DFT results

Within PBEsol with the coupling to phonons, LaY (R-3m, rhombohedral) is found to have a Sommerfeld constant γ of 13.79 mJ/(mol K²).

RhTe2 (Pa-3) was studied in PBEsol with the coupling to phonons, where its Sommerfeld constant γ equals 7.67 mJ/(mol K²).

Within PBEsol with the coupling to phonons, YGe$_2$ (Cmcm, orthorhombic) is found to have a Sommerfeld constant γ of 4.57 mJ/(mol K²).

Within PBEsol with the coupling to phonons, L12 YAl$_3$ is found to have a Sommerfeld constant γ of 3.50 mJ/(mol K²).

Within PBEsol with the coupling to phonons, W3Be2B2 (Immm) is found to have a Sommerfeld constant γ of 6.51 mJ/(mol K²).

Within PBEsol with the coupling to phonons, Hf2ReAg (P4/mmm) is found to have a Sommerfeld constant γ of 9.71 mJ/(mol K²).

Ta$_2$W (I4/mmm, tetragonal) was studied in PBEsol with the coupling to phonons, where its Sommerfeld constant γ equals 10.08 mJ/(mol K²).

LiZr2TcIn2 (P4/mmm) was studied in PBEsol with the coupling to phonons, where its Sommerfeld constant γ equals 17.52 mJ/(mol K²).

HfAs (Fm-3m, cubic) was studied in PBEsol with the coupling to phonons, where its Sommerfeld constant γ equals 4.08 mJ/(mol K²).

KZn2As2 (I4/mmm) was studied in PBEsol with the coupling to phonons, where its Sommerfeld constant γ equals 4.80 mJ/(mol K²).

Within PBEsol with the coupling to phonons, La2YGa2 (P4/mbm) is found to have a Sommerfeld constant γ of 22.49 mJ/(mol K²).

Within PBEsol with the coupling to phonons, Y$_2$PtZn (Fm-3m, cubic) is found to have a Sommerfeld constant γ of 5.78 mJ/(mol K²).